Relaxed structures from a DFT study of NbN (Fm-3m); in shear on (001) along [100]

They can include metastable forms, forms that only their symmetry keeps from distorting, and reference structures, such as a clean host or a free molecule. Many lattices were held, and may come from another functional.

The crystal (NbN), relaxed in r2SCAN with its shear strain held at 1.4% and its other strains free:
{"group": "Immm", "cell": {"a": 3.097, "b": 3.141, "c": 4.411}, "sites": [["N", "2c", 0, 0, 0.5], ["Nb", "2a", 0, 0, 0]]}

The crystal (NbN), relaxed in r2SCAN with its shear strain held at 3.5% and its other strains free:
{"group": "C2/m", "cell": {"a": 4.413, "b": 4.409, "c": 3.066, "beta": 133.99}, "sites": [["N", "2b", 0, 0.5, 0], ["Nb", "2a", 0, 0, 0]]}

The crystal (NbN), relaxed in r2SCAN with its shear strain held at 7% and its other strains free:
{"group": "C2/m", "cell": {"a": 4.418, "b": 4.403, "c": 3.015, "beta": 132.95}, "sites": [["N", "2b", 0, 0.5, 0], ["Nb", "2a", 0, 0, 0]]}

The crystal (NbN), relaxed in r2SCAN with its shear strain held at 10.5% and its other strains free:
{"group": "C2/m", "cell": {"a": 4.427, "b": 4.393, "c": 2.967, "beta": 131.91}, "sites": [["N", "2b", 0, 0.5, 0], ["Nb", "2a", 0, 0, 0]]}

The crystal (NbN), relaxed in r2SCAN with its shear strain held at 14% and its other strains free:
{"group": "C2/m", "cell": {"a": 4.445, "b": 4.379, "c": 2.921, "beta": 130.92}, "sites": [["N", "2b", 0, 0.5, 0], ["Nb", "2a", 0, 0, 0]]}

The crystal (NbN), relaxed in r2SCAN with its shear strain held at 8.75% and its other strains free:
{"group": "C2/m", "cell": {"a": 4.422, "b": 4.398, "c": 2.991, "beta": 132.44}, "sites": [["N", "2b", 0, 0.5, 0], ["Nb", "2a", 0, 0, 0]]}

The crystal (NbN), relaxed in r2SCAN with its shear strain held at 12.25% and its other strains free:
{"group": "C2/m", "cell": {"a": 4.434, "b": 4.387, "c": 2.944, "beta": 131.41}, "sites": [["N", "2b", 0, 0.5, 0], ["Nb", "2a", 0, 0, 0]]}

The crystal (NbN), relaxed in r2SCAN with its shear strain held at 11.37% and its other strains free:
{"group": "C2/m", "cell": {"a": 4.43, "b": 4.39, "c": 2.955, "beta": 131.66}, "sites": [["N", "2b", 0, 0.5, 0], ["Nb", "2a", 0, 0, 0]]}

The crystal (NbN), relaxed in r2SCAN with its shear strain held at 11.81% and its other strains free:
{"group": "C2/m", "cell": {"a": 4.432, "b": 4.389, "c": 2.949, "beta": 131.53}, "sites": [["N", "2b", 0, 0.5, 0], ["Nb", "2a", 0, 0, 0]]}

The crystal (NbN), relaxed in r2SCAN with its shear strain held at 10.95% and its other strains free:
{"group": "C2/m", "cell": {"a": 4.429, "b": 4.392, "c": 2.961, "beta": 131.78}, "sites": [["N", "2b", 0, 0.5, 0], ["Nb", "2a", 0, 0, 0]]}

The crystal (NbN), relaxed in PBEsol with its shear strain held at 1.4% and its other strains free:
{"group": "Immm", "cell": {"a": 3.076, "b": 3.119, "c": 4.38}, "sites": [["N", "2c", 0, 0, 0.5], ["Nb", "2a", 0, 0, 0]]}

The crystal (NbN), relaxed in PBEsol with its shear strain held at 3.5% and its other strains free:
{"group": "C2/m", "cell": {"a": 4.382, "b": 4.379, "c": 3.044, "beta": 133.99}, "sites": [["N", "2b", 0, 0.5, 0], ["Nb", "2a", 0, 0, 0]]}

The crystal (NbN), relaxed in PBEsol with its shear strain held at 7% and its other strains free:
{"group": "C2/m", "cell": {"a": 4.386, "b": 4.374, "c": 2.994, "beta": 132.95}, "sites": [["N", "2b", 0, 0.5, 0], ["Nb", "2a", 0, 0, 0]]}

The crystal (NbN), relaxed in PBEsol with its shear strain held at 10.5% and its other strains free:
{"group": "C2/m", "cell": {"a": 4.394, "b": 4.365, "c": 2.945, "beta": 131.91}, "sites": [["N", "2b", 0, 0.5, 0], ["Nb", "2a", 0, 0, 0]]}

The crystal (NbN), relaxed in PBEsol with its shear strain held at 14% and its other strains free:
{"group": "C2/m", "cell": {"a": 4.408, "b": 4.355, "c": 2.898, "beta": 130.89}, "sites": [["N", "2b", 0, 0.5, 0], ["Nb", "2a", 0, 0, 0]]}

The crystal (NbN), relaxed in PBEsol with its shear strain held at 8.75% and its other strains free:
{"group": "C2/m", "cell": {"a": 4.39, "b": 4.369, "c": 2.969, "beta": 132.43}, "sites": [["N", "2b", 0, 0.5, 0], ["Nb", "2a", 0, 0, 0]]}

The crystal (NbN), relaxed in PBEsol with its shear strain held at 12.25% and its other strains free:
{"group": "C2/m", "cell": {"a": 4.4, "b": 4.361, "c": 2.921, "beta": 131.39}, "sites": [["N", "2b", 0, 0.5, 0], ["Nb", "2a", 0, 0, 0]]}

The crystal (NbN), relaxed in PBEsol with its shear strain held at 11.37% and its other strains free:
{"group": "C2/m", "cell": {"a": 4.397, "b": 4.364, "c": 2.933, "beta": 131.65}, "sites": [["N", "2b", 0, 0.5, 0], ["Nb", "2a", 0, 0, 0]]}

The crystal (NbN), relaxed in RPBE with its shear strain held at 1.4% and its other strains free:
{"group": "Immm", "cell": {"a": 3.119, "b": 3.163, "c": 4.442}, "sites": [["N", "2c", 0, 0, 0.5], ["Nb", "2a", 0, 0, 0]]}

The crystal (NbN), relaxed in RPBE with its shear strain held at 3.5% and its other strains free:
{"group": "C2/m", "cell": {"a": 4.443, "b": 4.44, "c": 3.087, "beta": 133.99}, "sites": [["N", "2b", 0, 0.5, 0], ["Nb", "2a", 0, 0, 0]]}

The crystal (NbN), relaxed in RPBE with its shear strain held at 7% and its other strains free:
{"group": "C2/m", "cell": {"a": 4.449, "b": 4.434, "c": 3.036, "beta": 132.95}, "sites": [["N", "2b", 0, 0.5, 0], ["Nb", "2a", 0, 0, 0]]}

The crystal (NbN), relaxed in RPBE with its shear strain held at 10.5% and its other strains free:
{"group": "C2/m", "cell": {"a": 4.457, "b": 4.424, "c": 2.988, "beta": 131.9}, "sites": [["N", "2b", 0, 0.5, 0], ["Nb", "2a", 0, 0, 0]]}

The crystal (NbN), relaxed in RPBE with its shear strain held at 14% and its other strains free:
{"group": "C2/m", "cell": {"a": 4.474, "b": 4.411, "c": 2.942, "beta": 130.89}, "sites": [["N", "2b", 0, 0.5, 0], ["Nb", "2a", 0, 0, 0]]}

The crystal (NbN), relaxed in RPBE with its shear strain held at 8.75% and its other strains free:
{"group": "C2/m", "cell": {"a": 4.453, "b": 4.429, "c": 3.012, "beta": 132.43}, "sites": [["N", "2b", 0, 0.5, 0], ["Nb", "2a", 0, 0, 0]]}

The crystal (NbN), relaxed in RPBE with its shear strain held at 12.25% and its other strains free:
{"group": "C2/m", "cell": {"a": 4.464, "b": 4.418, "c": 2.964, "beta": 131.39}, "sites": [["N", "2b", 0, 0.5, 0], ["Nb", "2a", 0, 0, 0]]}

The crystal (NbN), relaxed in RPBE with its shear strain held at 11.34% and its other strains free:
{"group": "C2/m", "cell": {"a": 4.46, "b": 4.421, "c": 2.976, "beta": 131.66}, "sites": [["N", "2b", 0, 0.5, 0], ["Nb", "2a", 0, 0, 0]]}
